With HSE06@PBE, we obtain for a 2D slab of monoclinic BiCdO₂Cl (P2₁/m) (2 layers) a computed energy gap of 4.06 eV.

Calculations on the (11-20) surface of Ga2AsSb (P3m1) (8.3 Å film) with PBEsol yield a computed energy gap of 1.04 eV. Experimentally, bulk GaAs0.5Sb0.5 (alloy, F-43m) has a band gap of 0.81 eV.

With HSE03, we obtain for trigonal TiSiC₂ (11-20) (P3m1) (9.7 Å film) a computed energy gap of 1.50 eV.

Calculations on the (010) surface of LaYO3 (P21/m) (5.7 Å film) with PBE yield a computed energy gap of 2.50 eV.